amorphous SiO2 with 4.1 OH per nm², reaction O-H* + Hf(MeCp)2Me(OMe) → O-Hf(MeCp)2(OMe)* + CH4 (Hf(MeCp)2Me(OMe) = methoxo(methyl)bis(methylcyclopentadienyl)hafnium) at a full inhibitor layer of acetic acid (bound by AcOH + OH* → C2H3O2* + H2O; 3.4 per nm²), less one molecule per cell,, 1.45 nm² cell, gas at 10 Pa / transition-state theory on HSE06-D3(BJ)//r2SCAN+rVV10 (remark: not checked against measurements; one patch of a glass that a learned potential made; the slab has a lower form; with estimated vibrations) / log10(r_net / s⁻¹) per site at 150 °C, competing reactions neglected: -2.2 / log10(r_net / s⁻¹) per site at 250 °C, competing reactions neglected: -2.2 / log10(r_net / s⁻¹) per site at 350 °C, competing reactions neglected: -2.1
amorphous InGaZnO4 of low density (5.53 g/cm³), O atom (bonded to 3 In at 2.06 to 2.18 Å), defect-free, quenched sample 3 / r2SCAN (remark: such values missed their lab check; a learned potential made the glass) / ¹⁷O QCC (C_Q): 4.09 MHz / quadrupolar asymmetry parameter η_Q: 0.39